Calculated properties

Calculations on GaBiV2O8 (space group P-1, triclinic) with r²SCAN yield a formation energy of -2.19 eV/atom. With r²SCAN, we obtain for MnRu4Si3 (space group I4/mmm) a formation energy of -0.61 eV/atom. With SevenNet-0 (machine-learned potential), we obtain for Sc3PBi2 (space group P-3m1, trigonal) a formation energy of -1.02 eV/atom. Calculations on Mg2Hg2S3Te (space group R3m, rhombohedral) with r²SCAN yield a formation energy of -0.74 eV/atom. Calculations on MgLaScO4 (space group Aem2, orthorhombic) with SCAN (remark: doubtful: it includes the strain energy of another functional's geometry) yield a formation energy of -3.46 eV/atom. With LDA, we obtain for CoPtCu6 (space group P-6m2, hexagonal) a formation energy of 0.06 eV/atom. With SevenNet-0 (machine-learned potential), we obtain for Ag5Al4 (space group P-1, triclinic) a formation energy of -0.07 eV/atom. With PET-OMAD-S (machine-learned potential), we obtain for La2PdCu (space group P4/mmm, tetragonal) a formation energy of -0.54 eV/atom. With r²SCAN+rVV10, we obtain for Cr6GaP (space group Pm-3, cubic) a formation energy of -0.05 eV/atom. Calculations on KIn3I4 (space group Cmmm, orthorhombic) with r²SCAN-L yield a formation energy of -0.92 eV/atom. Calculations on Sn2Zn4SSe5 (space group Cm) with GGA-PBEsol yield a formation energy of -0.51 eV/atom. With r²SCAN+rVV10, we obtain for Cu2Cr3SbS8 (space group R-3m) a formation energy of -0.84 eV/atom. Calculations on LiNaPb2Cl6 (space group R3, rhombohedral) (R3 order with 12% unlike pairs) with GGA-PBEsol yield a formation energy of -1.42 eV/atom. With r²SCAN+rVV10, we obtain for Y2Mg3Si2 (space group C2/m, monoclinic) a formation energy of -0.50 eV/atom. Calculations on Pb4S3 (space group R-3m, rhombohedral) with LDA (remark: doubtful: it includes the strain energy of another functional's geometry) yield a formation energy of -0.39 eV/atom. With PET-OMat-S (machine-learned potential), we obtain for CeCo3B2 (space group P6/mmm, hexagonal) a formation energy of -0.48 eV/atom. Calculations on Au2Mo2O7 (space group P-1, triclinic) with GGA-PBEsol yield a formation energy of -1.33 eV/atom. Calculations on MoSn3S8 (space group P3m1) with r²SCAN+rVV10 yield a formation energy of -0.56 eV/atom. Calculations on AgPbI3 (space group Cmcm, orthorhombic) with r²SCAN yield a formation energy of -0.63 eV/atom. Calculations on oxammite (C2H10N2O5) with vdW-DF2 (remark: doubtful: it includes the strain energy of another functional's geometry) yield a formation energy of -0.80 eV/atom. Calculations on TaW2Ti4Cr2 (space group C2/m, monoclinic) with MACE-MPA-0 (machine-learned potential) yield a formation energy of 0.02 eV/atom. With rev-vdW-DF2, we obtain for GeC2N2Se2 (space group P-1) a formation energy of 0.32 eV/atom. Calculations on Mg4YSe5 (space group I4/mmm, tetragonal) with BLYP (remark: doubtful: it includes the strain energy of another functional's geometry) yield a formation energy of -1.42 eV/atom. Calculations on IrAgCuAl5 (space group P3m1, trigonal) with OFR2 yield a formation energy of -0.31 eV/atom. Calculations on NaZn2AlSe4 (space group Aem2) with r²SCAN (remark: doubtful: it includes the strain energy of another functional's geometry) yield a formation energy of -0.97 eV/atom. Calculations on Ag2ZnSiSSe3 (space group Cm, monoclinic) (Cm order with 50% unlike pairs) with PET-OMAD-S (machine-learned potential) yield a formation energy of -0.38 eV/atom. With GGA-PBEsol, we obtain for ScCu5Sb (space group P4/mmm, tetragonal) a formation energy of 0.06 eV/atom. With GGA-PBEsol, we obtain for SrBi2TiO6 (space group R3, rhombohedral) a formation energy of -2.18 eV/atom. Calculations on Cu4NiCd (space group P4/mmm, tetragonal) with LDA yield a formation energy of 0.05 eV/atom. Calculations on Sn5ZnSe3Te3 (space group P3m1, trigonal) with PET-MAD-S 1.6 (machine-learned potential) yield a formation energy of -0.19 eV/atom. Calculations on BaSCl (space group C2/m, monoclinic) with r²SCAN yield a formation energy of -2.21 eV/atom. Calculations on BaSr4Y4 (space group I4/mmm, tetragonal) with GGA-PBEsol yield a formation energy of 0.24 eV/atom.